{"formula": "HfTi3N4", "sg": "#221", "case": "He_i defect", "xc": "r2SCAN meta-GGA", "net cell magnetic moment change ΔM for one added He atom [Bohr magnetons]": 0.00}
{"formula": "Sc3MnC3", "sg": "#63", "case": "He_i defect", "xc": "r2SCAN meta-GGA", "net cell magnetic moment change ΔM for one added He atom [Bohr magnetons]": 0.12}
{"formula": "Ti4TaN4", "sg": "#87", "case": "He_i defect", "xc": "r2SCAN meta-GGA", "net cell magnetic moment change ΔM for one added He atom [Bohr magnetons]": 0.00}
{"formula": "Ti3SiN", "sg": "#63", "case": "He_i defect", "xc": "r2SCAN meta-GGA", "net cell magnetic moment change ΔM for one added He atom [Bohr magnetons]": 0.00}